Computed values

| formula | space group | system | functional | remark | result |
|---|---|---|---|---|---|
| reaction HfCpCl3* → HfCl3* + (Cp)* on Si-terminated HfSi(210) (axes b < c < a) | - | - | rev-vdW-DF2 | this method puts whole depositions too far uphill | reaction energy E_rxn, non-interacting separate adsorbates -0.05 eV |
| amorphous In-Ga-Zn oxide (In:Ga:Zn = 1:4:1) | - | O atom (bonded to 2 Ga and 1 Zn; 3.82 Å from the defect) at an O vacancy (charge +2; the missing O was bonded to 2 Ga and 1 Zn; nearest metals Ga at 2.1 Å, Ga at 2.4 Å, Ga at 2.8 Å, Ga at 3.0 Å and Zn at 3.2 Å) | r²SCAN | such values missed their lab check; a learned potential made the glass | ¹⁷O quadrupolar coupling constant C_Q 4.73 MHz; asymmetry parameter η of the electric field gradient tensor 0.47 |
| V_O + H near the HfO₂/Si(001) interface | - | 2.7 Å into the amorphous HfO₂ from interface 1, the upper (001) face of silicon against HfO₂ | TASK | one site in one model; the passivant doesn't stay bonded at the defect; a nearby site is lower; a lower state of another sort isn't counted; includes a wider rearrangement of the stack; its depth differs with its charge; the same calculation in HSE06 missed its lab check | Fermi energy relative to the Si VBM at which charge states +3 and +1 are equally stable 0.08 eV |
| bare Ir(111) | - | ordered monolayer of the phosphonic acid C6H7O3P (R-PO(OH)2 → RPO3* + H2, R = phenyl), 4.49 molecules per nm², 2 per cell | rev-vdW-DF2 | not checked against measurements | work function of the surface without the monolayer 5.79 eV |
| amorphous Ga-Zn mixed oxide with a molar Ga-to-Zn ratio of 1:1 | - | Zn atom (with a share of the trapped electrons; neighbours O at 1.87, 2.13 and 2.18 Å; nearest metal Ga at 2.48 Å; 1.41 Å from the defect) at an O vacancy (charge 0; the missing O was bonded to 1 Ga and 2 Zn; nearest metals Zn at 1.4 Å, Ga at 1.7 Å, Zn at 1.9 Å, Ga at 3.1 Å and Ga at 3.4 Å) | r²SCAN ΔSCF | not checked against measurements; a learned potential made the glass | Zn 2p chemical shift in binding energy, referenced to the average of all Zn sites in the defect-free film 0.31 eV |
| hexagonal La₂O₃ | P-3m1, #164 | aluminum replacing lanthanum complexed with a native oxygen interstitial (Al_La–Oᵢ), charge +1, spin 1/2, about C1 symmetry, nucleus: La with 8 O at 2.31 to 2.97 Å, 2.97 Å from the atom with the most spin | PBEsol on HSE06 geometries | - | spin-up minus spin-down electron count in the atom's Voronoi cell 0.000 electrons |
| surface-hydroxylated m-HfO₂(-111) (2.3 OH_t and 2.3 OH_br per nm²) | - | surface O atom (bonded to 3 Hf, and to Ti of the adsorbate; 1.3 Å below the adsorbate-free surface's top heavy atom) beside intact adsorbed Ti(OMe)4, surface concentration Γ = 0.76 nm⁻² | HSE06 ΔSCF on r²SCAN+rVV10 geometries | its lab check passed, but had no case like this; a bond of the surface opens | EB(O 1s) (adsorbate-free surface E_vac = 0, calibrated to one experimental line) 535.76 eV; O 1s chemical shift referenced to the substrate's own O 1s line 0.56 eV |
| hydroxylated α-Al2O3(0001), with 15.3 bridging OH per nm² | - | surface O atom (bonded to 2 Al, and to Al of the adsorbate; level with the adsorbate-free surface's top heavy atom; one of 2 alike) beside the adsorbed product of the step (O)2AlMe* + H2O → (O)2Al(OH)* + CH4 (earlier: AlMe3 monomer binds at O-H and loses Me as CH4, then the grafted group loses Me as CH4 to another O-H), coverage 0.73 per nm² | HSE06 ΔSCF on r²SCAN+rVV10 geometries | its lab check passed, but had no case like this; the product may have lower forms | EB(O 1s) (adsorbate-free surface E_vac = 0, calibrated to one experimental line) 534.12 eV; O 1s chemical shift referenced to the substrate's own O 1s line -0.03 eV |